Computed values

compound & space group & case & functional & remark & result \\
\hline
the gas-phase abstraction SiHCl3 + GeH3 → SiHCl2 + GeH3Cl & - & - & PW6B95-D3(BJ)//ωB97X-D3(BJ) & - & enthalpy of reaction at 298 K 47.5 kJ/mol \\
aqueous MoO2(OH)-OMoO2OH + NH3 reaction (Mo–O cleavage, MoO3 cluster model) & - & 3 additional explicit H₂O, etchant at 1 mol L⁻¹, path starting with binding of the new group at the metal center & ωB97M-V/SMD//B3LYP-D4 & this method missed its lab check; B3LYP-D4 and ωB97M-V disagree, so the saddle may be misplaced; the metal has fewer neighbors than in many solids, so may react far more easily than its film; the metal may hold too few waters; ωB97M-V's barriers on metals are below measured ones; forms with a further bridge, which can be much lower, were left out & activation free energy at 25 °C (largest rise from the reactants or any earlier minimum) 56.0 kJ/mol; log10 of the pseudo-first-order Eyring rate constant per bond in s⁻¹ at 25 °C and 1 mol/L etchant 3.0 \\
amorphous In-Zn mixed oxide with a molar In-to-Zn ratio of 1:5 & - & O atom (neighbours Zn at 1.91 Å (which has 4 O), Zn at 1.97 Å (4 O), Zn at 2.02 Å (4 O), In at 2.25 Å (6 O)), defect-free, melt-quenched sample 1, broadened by 1 eV, energy scale aligned to the experimental peak of ZnO & LAK with a full core hole on r²SCAN geometries & such values missed their lab check; a learned potential made the glass & X-ray absorption onset E_onset at the O K edge (0.25 Mb criterion) 532.04 eV; spectral centroid Ec of the oxygen K-edge absorption in the range 528 to 548 eV 538.49 eV; energy of the 1st of 2 peaks in the oxygen K-edge X-ray absorption spectrum 534.2 eV; photon energy of O K-edge absorption peak 2 of 2 539.9 eV \\
Al7 In1 N8 & Cm & Pd_In defect, atomically ordered alloy & DD-RSH-CAM & - & zero-phonon line (ZPL) for hole capture at q = -1 2.97 eV; E_rel (h⁺ capture at q = -1) 0.54 eV; mean energy of the phonons coupled to hole capture by a centre of charge -1 80 meV; Huang–Rhys factor S (lower bound, hole capture, q = -1) 6.8; classical NMP hole-capture barrier (initial charge state -1) 2.73 eV; luminescence band maximum for radiative capture of a hole by the defect with charge -1 2.43 eV \\
N1 Ta1 & P-6m2 & suspended (0001)-oriented film, 3.03 nm in thickness,, thickness 21 atomic layers, two Ta-terminated surfaces, T = 300 K, I ∥ [1-100] & PBEsol + non-self-consistent spin-orbit coupling on rescaled r²SCAN geometries & not checked against measurements; functionals differ widely on its moments & width-normalized ballistic conductance at ΔEF = -0.2 eV 10.9 G₀/nm; width-normalized ballistic conductance at ΔEF = -0.1 eV 9.82 G₀/nm; width-normalized ballistic conductance at ΔEF = +0.1 eV 7.16 G₀/nm; width-normalized ballistic conductance at ΔEF = +0.2 eV 6.02 G₀/nm \\
amorphous In-Ga mixed oxide with a molar In-to-Ga ratio of 1:5 & - & Ga atom (bonded to 4 O and 1 H; to 5 O without the defect; 1.85 Å from the defect) at an O vacancy holding two H (charge 0; as two H on metals; the missing O was bonded to 3 Ga; nearest metals Ga at 1.9 Å, Ga at 1.9 Å, Ga at 2.1 Å, Ga at 3.1 Å and Ga at 3.6 Å) & r2SCAN meta-GGA & such values missed their lab check; a learned potential made the glass & quadrupole interaction constant C_Q of the ⁷¹Ga nucleus -28.8 MHz; asymmetry parameter η of the electric field gradient tensor 0.53 \\
Ga1 N1 & - & P_N-Mg_Ga, charge 0, spin 1/2, about C3v symmetry, nucleus: Ga with 3 N at 1.92 to 1.95 Å and 1 P at 2.23 Å, 2.23 Å from the atom with the most spin, mean of 3 alike & DD-PBE0 on HSE06 geometries & the sign means little, as η is near 1 & ⁶⁹Ga nuclear quadrupole coupling eQV_zz/h 11.2 MHz \\
one excess W atom in amorphous carbon hydrogenated to 36 at.% H & - & charge q = 0, average of all cells & r2SCAN meta-GGA & not checked against measurements; the glass is a bond-switching model; an electronic state is unsure; a lower path may be missing; the glass settles at the lowest site, which raises the barrier & Em for migration 10 Å away from the lowest-energy site 4.61 eV \\
GeO2 film on the Ge(001) substrate & - & Ge atom (bonded to 4 Ge at 2.43 to 2.48 Å; 3.3 Å from the defect's centre; 5.0 Å into the Ge from the interface) at interstitial H (charge +1; 7.3 Å into the Ge from the interface) in a stack & HSE06 hybrid DFT & one small model of the interface & ground-state intrinsic atomic orbital (IAO) charge on the germanium atom 0.00 e \\
gaseous NbF5(CO) & - & name: carbonylpentafluoroniobium & G0W0@ωB97X-D3(BJ)//ωB97X-D3(BJ) & not checked against measurements & BE of occupied level 7 (levels counted from the highest, degeneracies grouped) 17.9 eV; BE of occupied level 8 (levels counted from the highest, degeneracies grouped) 18.1 eV; BE of occupied level 9 (levels counted from the highest, degeneracies grouped) 18.4 eV; BE of occupied level 10 (levels counted from the highest, degeneracies grouped) 21.2 eV; BE of occupied level 11 (levels counted from the highest, degeneracies grouped) 35.8 eV; BE of occupied level 12 (levels counted from the highest, degeneracies grouped) 37.1 eV \\
a-SiO2 carrying 2.1 trimethylsilyloxy groups and 2.1 OH per square nanometre & - & C atom (in C6H10; bonded to 3 H and C; one of 2 alike) of reacted 3-hexyne (turned into C7H13 (with CH3 from the slab, on Si)), at a coverage of 0.69/nm² & HSE06 ΔSCF on r²SCAN+rVV10 geometries & its lab check passed, but had no case like this; one small patch, and a learned potential made the glass; the surface is metastable, as it has a lower form; other products may be lower & C 1s core ionization energy (relative to the vacuum level of the surface with no adsorbate, calibrated using one experimental peak) 289.54 eV \\
MoBr4···Si2Cl6 precursor complex on the gas-phase silylation pathway to Mo(SiCl3)Br3 + SiBrCl3 & - & triplet multiplicity & PW6B95-D3(BJ)//ωB97X-D3(BJ) & not checked against measurements & 298 K enthalpy referenced to the isolated reactants -19.6 kJ/mol \\